First-principles data

| crystal | symmetry | functional | result |
|---|---|---|---|
| trigonal Br2GeY2 | P-3m1 | r2SCAN+rVV10 | m* of holes parallel to the (001) plane 0.75 m_0; c-axis hole effective mass 19 m_0 |
| orthorhombic FrO2Sc | Pna2_1 | r²SCAN | c-axis hole effective mass 2.0 m_0; effective mass of holes in the b direction 2.7 m_0; hole effective mass along the a axis 4.5 m_0 |
| orthorhombic Ba3H2O5Y2 | Imm2 | r²SCAN | effective mass of holes in the b direction 1.5 m_0; c-axis hole effective mass 2.3 m_0; hole effective mass along the a axis 3.0 m_0 |
| monoclinic Br3CuMn | P2_1/m | r2SCAN+U+rVV10 | effective mass of holes in the b direction 1.7 m_0 |
| rhombohedral C2CaHgO6 | R-3 | r²SCAN | m* of holes parallel to the (001) plane 1.8 m_0; c-axis hole effective mass 4.5 m_0 |
| IrPTe | Pbca | r²SCAN | c-axis hole effective mass 0.43 m_0; hole effective mass along the a axis 0.60 m_0; effective mass of holes in the b direction 0.96 m_0 |
| monoclinic Ag2Rh2S6Ti | C2/m | r²SCAN | effective mass of holes in the b direction 0.58 m_0; c-axis hole effective mass 0.89 m_0; mh* (⊥ bc plane) 3.1 m_0 |
| tetragonal Ce2Fe2O5S2 | I4/mmm | r²SCAN | m* of holes parallel to the (001) plane 0.62 m_0; c-axis hole effective mass 41 m_0 |
| monoclinic Ca2Rb3Te6U | C2/m | r2SCAN+rVV10 | hole effective mass along the a axis 2.0 m_0; effective mass of holes in the b direction 7.0 m_0; effective mass of holes along c* 14 m_0 |
| trigonal STe3Tl2Y2 | P3m1 | r2SCAN+rVV10 | m* of holes parallel to the (001) plane 0.39 m_0; c-axis hole effective mass 0.18 m_0 |
| rhombohedral Cl6GaTl2Y | R-3 | r2SCAN+rVV10 | m* of holes parallel to the (001) plane 1.4 m_0; c-axis hole effective mass 2.8 m_0 |
| monoclinic FrS2V | C2/c | r2SCAN+rVV10 | c-axis hole effective mass 2.0 m_0; mh* (⊥ bc plane) 12 m_0 |
| monoclinic AgAsOSe | P2_1 | r²SCAN | effective mass of holes in the b direction 0.71 m_0; effective hole mass along a direction 7° from the a axis 1.4 m_0; mh at 7° to the (001) plane normal 9.4 m_0 |
| tetragonal Ag2O4Ra | I4_1/a | r²SCAN | m* of holes parallel to the (001) plane 5.7 m_0; c-axis hole effective mass 5.2 m_0 |
| monoclinic K3O6RhTl2 | C2/m | r²SCAN | effective mass of holes in the b direction 2.6 m_0; effective hole mass along a direction 4° from the a axis 4.2 m_0; mh at 4° to the (001) plane normal 13 m_0 |
| triclinic C7H14CdN2O11P2 | P-1 | r2SCAN+rVV10 | hole effective mass at 10° from [111] 4.4 m_0; effective hole mass along a direction tilted 11° from the normal to the b–c plane 6.9 m_0; hole effective mass at 10° from [01−1] 10 m_0 |